formula & space group & theory & result \\
\hline
Fe1 N2 Sr1 & P$\bar{1}$ & DFT-HSE06 & calculated least direct gap 1.10 eV \\
Be1 H3 Rb1 & P2$_1$/c & DFT-r2SCAN & nearest neighbours (Be–H) 1.42 Å; nearest neighbours (Rb–H) 2.90 Å \\
Al1 As2 Cs1 K2 & Ibam & r2SCAN+rVV10 & electron mass (along a) 0.22 m_e; electron mass (along c) 0.24 m_e; electron mass (along b) 0.24 m_e \\
Ag1 Au1 Zr6 & Pm$\bar{3}$ & DFT-r2SCAN & field gradient Vzz (Zr) 11.9 ×10²¹ V/m²; field gradient's asymmetry (Zr) 0.11; quadrupole coupling size (Zr) 50.7 MHz; highest NQR line (Zr) 15.2 MHz; field gradient Vzz (Ag) 0.00 ×10²¹ V/m²; field gradient Vzz (Au) 0.00 ×10²¹ V/m² \\
Cl7 Cs1 Pu2 & Cmmm & r2SCAN+rVV10 & sizes of spin moments (with spin-orbit coupling, Pu) 4.53 μB \\
Cs2 Np1 Se4 Y1 & P2/m & r2SCAN+rVV10 shifted to the HSE06 gap & refractive index at 589 nm (nearly perpendicular to the ab plane) 2.37; refractive index at 589 nm (at 7° from a) 2.65; refractive index at 589 nm (along b) 2.74 \\
HfAgIn2 & P4/mmm & DFT-r2SCAN & nearest neighbours (Ag–In) 3.05 Å; nearest neighbours (Hf–In) 3.05 Å \\
Ru3 Ta6 W1 & P2$_1$/m & DFT-r2SCAN & nearest neighbours (Ta–Ru) 2.69 Å; nearest neighbours (Ta–Ta) 2.75 Å; nearest neighbours (Ta–W) 2.75 Å \\